Computed values

DD-PBE0 on HSE06 geometries gives a defect pair of Zr replacing Al and a vacancy on the N sublattice in wurtzite aluminum nitride (space group P63mc) (charge +1, spin 1/2, about Cs symmetry, nucleus: Al with 4 N at 1.87 to 1.89 Å, 3.18 Å from the atom with the most spin, mean of 2 alike) (remark: the isotropic part lacks core polarization) an isotropic ²⁷Al hyperfine coupling a of 5.94 MHz and an axial ²⁷Al hyperfine coupling b (A∥ = a + 2b) of 0.65 MHz.